Calculated properties

We ran r2SCAN on a two-dimensional crystal of Sn3TeSe8 in R-3m (2-layer) and found that its electron affinity is 5.41 eV.
We ran MS0 on the (11-20) ordered Mg0.2Cd0.8S0.6Se0.4 surface in R3m (t_film = 4.2 Å) and found that its electron affinity is 3.49 eV.